Simulation summary

Compound  Symmetry  System  Theory  Remark  Result
K2NaNbSe4  I-42m  -  PBEsol  -  elastic constant C13 6.91 GPa; elastic constant C33 41.41 GPa; elastic constant C44 0.42 GPa; polycrystalline Poisson's ratio ν (Hill average) 0.397
ZrCoSi3  Cmmm  neutral Co vacancy, 50 atoms per supercell  HISS  -  density of states within about 0.4 eV of the Fermi energy 0.210 states/eV per atom
YCuSi  P4/nmm  substitutional Ga impurity at the Si site, substituted fraction x = 1/8  PBEsol  -  substitutional energy 0.58 eV
AuPd2InSn2 (11-20) surface  P-3m1  d_slab = 6.8 Å  r2SCAN  -  average distance from each atom to its closest neighbor 2.725 Å; slab thickness d between the centres of the outermost atoms 4.930 Å; shortest interatomic distance 2.616 Å
PdZn5  Amm2  -  PBEsol  without LO-TO splitting  maximum zone-center phonon frequency (no LO-TO splitting) 229 cm⁻¹
Ni3Au2In2  R-3m  -  r2SCAN+rVV10  -  heat of formation -0.05 eV atom⁻¹
MgCuO2  P4/mmm  -  PBEsol+DMFT  -  theoretical electronic band gap 3.27 eV
MoRu4Al3  I4/mmm  substitutional Ag impurity at the Ru site, substituted fraction x = 1/16  SG4  -  density of states within about 0.4 eV of the Fermi energy 0.343 states/eV per atom
hexagonal WSi2  P6222  Ce substituting for W, 1 in 9  HSE06  -  theoretical electronic gap between occupied and empty levels 0.000 eV
Cs2PbCrCl6  I4/m  substitutional Bi impurity at the Pb site, substituted fraction x = 1/4  optB88-vdW  -  density of states within about 0.4 eV of the Fermi energy 0.176 states/eV per atom; spin polarisation in the vicinity of the Fermi level 98.31 %; total magnetic moment per cell 17 μB; largest on-site spin moment 3.706 μB
rocksalt InN  -  substitutional Ga impurity at the In site, substituted fraction x = 1/16  HSE06  -  substitutional energy -0.19 eV
wurtzite BeO  P63mc  In substituting for Be, 1 in 18  r2SCAN  -  total magnetic moment per cell 0.995 μB; largest on-site spin moment 0.301 μB
Cs2PbSbH  P21/m  -  HISS  -  theoretical electronic band gap 0.86 eV
orthorhombic Sb2Se3  Pnma  substitutional Ti impurity at the Sb site (3-fold site), substituted fraction x = 1/16  r2SCAN+D3(BJ)  -  cell length a 12.09 Å; b-axis length 3.981 Å; cell parameter along the c axis 11.25 Å; average nearest-neighbor distance at the 3-coordinate dopant site 2.637 Å; relative change in mean atomic volume -1.839 %
Sc2ZnO4  R3m  substitutional N impurity at the O site (site 2 of 4), substituted fraction x = 1/16  r2SCAN  -  theoretical width of the largest electronic gap close to E_F 3.423 eV; theoretical electronic gap between occupied and empty levels 0.000 eV
Cd2HgTe3  C2  substitutional vanadium impurity at the Cd site, dopant: V, 5.56%  HISS  -  total magnetic moment per cell 3 μB; largest on-site spin moment 2.818 μB
Y4Pd2Ag  R-3m  -  PBEsol  -  volume per atom 23.8 A^3/atom
Hg2ZnS3 (100) surface  Cmc21  d_slab = 18.1 Å  HISS  doubtful: it includes the strain energy of another functional's geometry  E_surf 0.24 J/m^2
CaC4O4 (110) surface  I41/amd  d_slab = 7.3 Å  PBEsol+D3(BJ)  doubtful: it includes the strain energy of another functional's geometry  E_surf 0.58 J/m^2
Ti3TaSn2  P-3m1  -  r2SCAN  -  density of states within about 0.4 eV of the Fermi energy 0.756 states/eV per atom
D03 Ta3W (110) surface  Fm-3m  d_slab = 4.6 Å  r2SCAN+SOC  -  E_surf 2.81 J/m^2
Mn3Co4Ga (100) surface  I4/mmm  d_slab = 6.0 Å  HSE06  -  density of states within about 0.2 eV of the Fermi energy 0.308 states/eV per atom; spin polarisation in the vicinity of the Fermi level 2.13 %; largest on-site spin moment 3.902 μB
HfSn3O8  P2  -  HSE06  -  theoretical electronic band gap 4.18 eV
Cd2Zn4S3Se3  Pm  substitutional Sb impurity at the Se site (site 2 of 3), substituted fraction x = 1/6  HSE06  doubtful: it includes the strain energy of another functional's geometry  substitutional energy 2.67 eV
KGaPo2 (101) surface  I4/mcm  d_slab = 8.2 Å  optB88-vdW  doubtful: it includes the strain energy of another functional's geometry  E_surf 0.39 J/m^2
U3Si  I4/mcm  (101) surface, 9.7 Å film  r2SCAN  -  electron work function 3.52 eV
HfMnPd6  P4/mmm  neutral Pd-on-Mn antisite, 32-atom cell, from the pure elements  r2SCAN  -  defect formation enthalpy ΔH_f 1.50 eV
VW2Cr3 (110) surface  P4/mmm  d_slab = 6.3 Å  vdW-DF-cx  -  density of states within about 0.2 eV of the Fermi energy 1.239 states/eV per atom
CsCl-type LiTl (110) surface  -  d_slab = 7.2 Å  HSE06  doubtful: it includes the strain energy of another functional's geometry  E_surf 0.54 J/m^2
Hf6VAs2 (10-10) surface  P-62m  d_slab = 6.4 Å  PBEsol  -  density of states within about 0.2 eV of the Fermi energy 1.546 states/eV per atom
UNi2Sn  Fm-3m  -  HSE06  -  theoretical electronic band gap 0.00 eV
Sn3Ge2Si3  P3m1  neutral Si vacancy (site 3 of 3), 32-atom cell, from the pure elements  LDA  -  defect formation enthalpy ΔH_f 0.04 eV